Se<sub>4</sub>Zr<sub>5</sub> (I4/m, No. 87) by HSE06 -> E<sub>form</sub> -1.3 eV atom⁻¹
ZrNbO4 (Pmmm) by HSEsol -> theoretical bandgap energy 0.0 eV
B<sub>2</sub>O<sub>6</sub>PbZr (R-3, No. 148) by LAK -> hole effective mass (harmonic mean over directions) 2.256 mₑ
AlCOY (P6<sub>3</sub>mc, No. 186) by SevenNet-l3i5 (machine-learned potential) -> average volume per atom 13 Å³ per atom